Calculations on Sc$_{4}$NS [C2/m, #12] with r2SCAN meta-GGA yield a reflectance at a wavelength of 450 nm of 38 %, a reflectance at a wavelength of 550 nm of 43 %, a reflectance at a wavelength of 633 nm of 50 % and a reflectance at a wavelength of 650 nm of 50 %.